{"formula": "LaO8ScTa2", "sg": "C222", "xc": "WC", "remark": "doubtful", "hole mass (harmonic mean over directions) [m_e]": 1.963}
{"formula": "InBAs2", "sg": "R3m", "xc": "GGA-PBEsol", "lattice constant a [Å]": 3.796, "lattice constant c [Å]": 19.57, "density [g/cm³]": 5.621, "mean distance to the nearest neighbour [Å]": 2.223, "shortest distance between two atoms [Å]": 2.045}
{"formula": "Cd3MgSSe3 (11-20)", "sg": "R3m", "case": "4.2 Å slab", "xc": "GGA-PBEsol", "calculated smallest direct gap [eV]": 2.198}
{"formula": "Pt3SSe5", "sg": "P31m", "case": "atomically thin sheet, 1L", "xc": "PET-OMat-S+D3(BJ) (machine-learned potential)", "formation energy [eV/atom]": -0.2}
{"formula": "TiMoSSe3", "sg": "P3m1", "case": "neutral Se-on-Mo antisite, 24-atom cell", "xc": "PBE+D3(BJ)", "mean outward shift of the defect site's first shell of neighbours [Å]": 0.114, "largest shift of a host atom [Å]": 0.206}
{"formula": "Pb2SeTe", "sg": "R-3m", "xc": "GGA-PBEsol", "lattice constant a [Å]": 4.434, "lattice constant c [Å]": 21.71}
{"formula": "ferroelectric lithium niobate", "experiment": "C44 60 GPa (single crystal), Poisson's ratio 0.25, longitudinal speed of sound 7.4 km/s, transverse speed of sound 3.777 km/s (trigonal, single crystal, 293 K, Hill average of single-crystal constants, adiabatic, resonance), Debye temperature 560 K (hexagonal, single crystal)", "xc": "r²SCAN", "elastic constant C44 [GPa]": 58.85, "Poisson's ratio (Hill average)": 0.260, "longitudinal speed of sound in a polycrystal [km/s]": 6.664, "transverse speed of sound in a polycrystal [km/s]": 3.797, "elastic Debye temperature [K]": 572.4}
{"formula": "HfNi2Si2", "sg": "I4/mmm", "case": "Au-for-Ni substitution (AuNi), on 1 of 10 sublattice sites", "xc": "GGA-PBEsol", "substitution energy [eV]": 1.6}
{"formula": "LaIrGe3", "sg": "I4mm", "xc": "PET-OMAD-S (machine-learned potential)", "formation energy [eV/atom]": -0.7}
{"formula": "hcp Ru", "sg": "P63/mmc", "case": "(0001) surface, 8.6 Å film", "xc": "GGA-PBEsol", "density of states within about 0.2 eV of the Fermi level [states/eV per atom]": 1.182}
{"formula": "Hf2ZrSe6", "sg": "C2/m", "case": "sheet, 1 layer", "xc": "vdW-DF-C09", "ionization energy [eV]": 5.6}
{"formula": "HfSn3Se8", "sg": "P2/m", "xc": "PBE+D3(BJ)", "density of states within about 0.4 eV of the Fermi level [states/eV per atom]": 0.147}